Calculated properties

A (11-20) slab of ordered In0.5Al0.5P0.5Sb0.5 [R3m] (slab thickness = 8.5 Å) was studied in revPBE, where its calculated minimum vertical band gap equals 1.054 eV. Within PBE, a neutral S vacancy (next to 5 Pb and 1 Sn) in Pb3SnS4 [P4/mmm] (32-atom cell) is found to have an average outward displacement of the defect's nearest neighbors of -0.080 Å and a maximum displacement of a host atom from its unrelaxed position of 0.354 Å. Within PBE, a (010) slab of NbW2 [Fmmm] (slab thickness = 4.6 Å) is found to have a vacuum work function of 4.54 eV. A neutral Al antisite on the Ga site (AlGa) (next to 3 As and 1 Sb) in ordered Ga0.4Al0.6As0.6Sb0.4 [P1] (relative to the pure elements, supercell of 30 atoms) was studied in SevenNet-l3i5 (machine-learned potential), where its formation energy E_f equals -0.23 eV. Within LDA, GaBAsSb [R3m] is found to have a calculated band gap of 0.55 eV. Within PBE+D3(BJ), a (11-20) slab of cadmium silicon arsenide [R3m] (slab thickness = 4.1 Å) is found to have an IP of 5.29 eV. A (11-20) slab of RuCoNi [P3m1] (slab thickness = 3.9 Å) was studied in PBEsol, where its vacuum work function equals 4.50 eV. YScIn2N4 [P4/mmm] was studied in PBEsol, where its a equals 3.304 Å and its unit-cell parameter c equals 9.324 Å. Within PBEsol, a neutral Hf-on-Si antisite (site 2 of 2) in HfZrSi2O8 [I-4m2] (36-atom cell) is found to have a calculated maximum gap around the Fermi energy of 4.736 eV and a calculated HOMO-LUMO energy gap ΔE_HL of 4.736 eV. Within PET-OMAD-S (machine-learned potential), AlB2-type HfB2 [P6/mmm] is found to have a ΔE_f of -1.05 eV/atom. Experimentally, it has a formation enthalpy of -80 kcal/mol (298 K). A (111) slab of fluorite-type nickel disilicide (slab thickness = 15.6 Å) was studied in LDA (remark: doubtful: it includes the strain energy of another functional's geometry), where its surface formation energy equals 1.40 J m⁻². Within MACE-MPA-0 (machine-learned potential), a (0001) slab of dhcp aluminum (slab thickness = 11.7 Å) is found to have a surface formation energy of 0.75 J m⁻². As measured, Al (Fm-3m) has a mean surface energy of 0.98 J/m².